Calculated properties

## monoclinic HfO2(010) between Pt(111) electrodes, added F atom (bonded to 2 Hf at 2.13 Å and 1 Pt at 2.24 Å; 1.9 Å into the monoclinic HfO2(010) from the electrode's outer plane) at interstitial F (1.9 Å into the monoclinic HfO2(010) from the electrode's outer plane) in a stack
r2SCAN results
remark: one small model of the interface
ground-state Bader charge of F: -0.77 e
core-hole-induced increase in on-site electron occupation for bands within about 1 eV of EF: -0.02

## C2H6(a) → C2H5(a) + H(a) on the Al-terminated (100) face of NiAl
RPBE//rev-vdW-DF2 results
intrinsic activation energy of the surface step, from the adsorbed reactant: 1.18 eV
ETS relative to the gas-phase reactant: 1.27 eV

## gaseous GeBr2, name: dibromogermylene
binary-encounter-Bethe (BEB) theory on G0W0 levels//ωB97X-D3(BJ) results
remark: this method missed its lab check
maximum total electron-impact ionization cross section: 12.6 Å²

## polar o-phase (Pca21) HfO2 (101) film with 8 layers of metal ions and vacuum on both sides, polar axis c, with 2 H2O taken up on each face and 1 × (H⁺ taken off on the positive face and H⁺ added on the negative face) per 36 Å² cell
r2SCAN+rVV10 results
remark: not checked against measurements; the bare film is only metastable
energy change per cell on H2O uptake, relative to the bare film (negative if favourable): -9.105 eV